DFT results

Compound, Space group, System, Theory, Remark, Result, expt.
Cd2ZnBeS4, "I-4, No. 82", -, r2SCAN+rVV10, -, magnetic moment 0.00 μB per atom, -
VSbO4, "I41md, No. 109", -, r2SCANh, -, magnetic moment 0.33 μB per atom, -
HgP2, "Pna21, No. 33", "temperature: 600, bands: hse06, carriers: holes, doping: 19", "strained cells' levels (r2SCAN, without spin-orbit coupling)", -, hole deformation potential 2.2 eV, -
TiPdPb, "P-4m2, No. 115", -, r2SCAN, -, magnetic moment 0.00 μB per atom, -
SrZnTaN3, "Cc, No. 9", -, "HSE06, of the electrons alone, at long wavelengths", -, double refraction 0.096; real part of the refractive index 2.287, -
Li2GeSe3, "Cmc21, No. 36", -, HSE06, -, theoretical energy band gap 1.46 eV, -
Sc6SiN4(114) slab, "I4/mmm, No. 139", -, PBEsol, -, workfunction 2.84 eV, -
HgIn2S4, R-3m, -, HSE06+D3, -, theoretical energy band gap 0.80 eV, "HgIn2S4 (spinel, Fd-3m): band gap 2.0 eV (300 K, direct, optical)"
Au15Si4, "I-43d, No. 220", -, "a learned potential, on a structure that the potential relaxed and DFT didn't", -, "mean atomic volume of the structure optimised with a machine-learned potential and not with DFT 16.56 Å3/atom; formation energy from a machine-learning potential on its own relaxed structure without DFT relaxation 0.160 eV atom⁻¹; MLIP energy above competing phases (MLIP-relaxed structure, no DFT relaxation) 160 meV atom⁻¹", -
SrC6F, "P-6m2, No. 187", -, r2SCAN, -, D_calc 3.44 g/cm3; ΔE vs. competing phases 21 meV atom⁻¹; atomisation energy per atom 6.85 eV atom⁻¹; electronic DOS g(EF) 0.17 per eV per atom, -
FeAsP, "Pmn21, No. 31", -, r2SCAN, -, mean atomic volume 13.8 Å3/atom, -
calcite-type GaBO3, "R-3c, No. 167", -, HSE06, -, magnetic moment 0.00 μB per atom, -
Cs2TlCuSnTe4, "P212121, No. 19", -, HSE06, -, theoretical minimum direct energy gap 1.49 eV; theoretical E_gap with SO coupling 1.24 eV, -
Sr2LaAgHf2Zr2O12, "P1, No. 1", temperature: 300, Boltzmann equation in the hybrid HSE06, -, "mean phonon thermal conductivity at 300 K from Boltzmann transport with the HSE06 hybrid functional 2.08 W m-1 K-1; κL along the lowest-κ direction at 300 K (HSE06, BTE) 1.96 W m-1 K-1; anisotropy factor κ_lat(max)/κ_lat(min) at T = 300 K from the BTE with the HSE06 hybrid functional 1.16; mean relative phonon linewidth at 300 K (HSE06) 3.4 %; coherence fraction κC/κL at 300 K (HSE06, BTE) 26.73 %", -
chalcopyrite CuAlTe2(110) slab, -, -, r2SCAN+rVV10, -, surface formation energy 0.52 J m-2, -
spinel ZnIn2O4, -, -, HSE06, -, mean atomic volume 12.7 Å3/atom, -
BaB3N3F2, P-1, -, r2SCAN+rVV10, -, mean atomic volume 12.5 Å3/atom, -
MgZn3Si3As6S, "R3, No. 146", -, r2SCANh, -, mean atomic volume 21.7 Å3/atom, -
BaPo, "Fm-3m, No. 225", -, PBEsol, -, D_calc 6.49 g/cm3; ΔE vs. competing phases -229 meV atom⁻¹, density 6.3 g/cm³ (halite type)
NiPdO2, "Pmna, No. 53", -, r2SCAN+U, -, bulk modulus K 166 GPa, -
Rb7NbBi2Sb2, "P21, No. 4", -, r2SCAN+rVV10, -, magnetic moment 0.00 μB per atom, -
In4Al15BAs20, P1, -, HSE06, -, theoretical energy band gap 2.06 eV, -
Li2CaTiO4, "I-42m, No. 121", -, r2SCAN, -, mean atomic volume 11.1 Å3/atom, -
Mg2Si5N8, Cc, (001) surface, r2SCAN, may be polar, surface formation energy 2.51 J m-2, -
Te8Se, "C2, No. 5", -, r2SCAN, -, shear modulus G 10 GPa; Young's modulus of elasticity 24 GPa, -
ZrNb13N, "P4/nmm, No. 129", -, r2SCAN, -, mean atomic volume 17.3 Å3/atom, -
ZrW2N4(0001) slab, "P-3m1, No. 164", -, r2SCAN, -, workfunction 7.03 eV, -
BaAg2SnTe4, "I222, No. 23", -, r2SCAN+rVV10, -, bulk modulus K 27 GPa, -
Ba6Gd2W3O18, "R-3, No. 148", -, r2SCAN, -, bulk modulus K 116 GPa, -
K2HgZn2GeTe6, "C2/c, No. 15", temperature: 300, Boltzmann equation in r2SCAN+rVV10, -, "r2SCAN BTE lattice thermal conductivity at 300 K, averaged over x, y and z 0.25 W m-1 K-1; r2SCAN BTE phonon thermal conductivity κph in the direction of poorest heat conduction at 300 K 0.18 W m-1 K-1; ratio of maximum to minimum directional lattice thermal conductivity at 300 K from the Boltzmann transport equation with the r2SCAN functional 1.67; r2SCAN+vdW average phonon linewidth-to-frequency ratio at 300 K 7.2 %; relative coherence contribution to the lattice thermal conductivity at 300 K (dispersion-corrected r2SCAN) 62 %", -
RbAg3Sc2Te5, "Cmcm, No. 63", -, r2SCAN, -, formation energy -0.90 eV atom⁻¹, -
NbP2, C2/m, -, r2SCAN, -, D_calc 5.33 g/cm3; ΔE vs. competing phases -26 meV atom⁻¹; atomisation energy per atom 5.17 eV atom⁻¹; electronic DOS g(EF) 0.04 per eV per atom, density 5.392 g/cm³ (X-ray)